Calculated properties

| crystal | symmetry | functional | result |
|---|---|---|---|
| Zn2WO5 | C2221 | DFT (r2SCAN) | density 7.05 g/cm³; energy above competing phases 75 meV/atom; cohesive energy 5.08 eV/atom |
| AuPd2Ni2 | P-3 | DFT (r2SCAN) | density 12.65 g/cm³; energy above competing phases 63 meV/atom; cohesive energy 4.17 eV/atom; states at Fermi level 0.86 per eV per atom |
| Cs2KScF6 | Fm-3m | DFT (r2SCAN) | density 3.99 g/cm³; energy above competing phases -42 meV/atom; cohesive energy 4.75 eV/atom |
| NaSrNb3Te3O18 | P-3m1 | DFT (r2SCAN) | density 5.02 g/cm³; energy above competing phases 53 meV/atom; cohesive energy 5.08 eV/atom |